Calculated properties

| formula | symmetry | method | max. thickness-shear k² [%] | largest thin-film piezoelectric coefficient e31,f [C m⁻²] | largest energy harvesting figure of merit e31,f²/ε [GPa] |
|---|---|---|---|---|---|
| MgHgS2 | Cm | r2SCAN | 6.5 | 0.54 | 2.6 |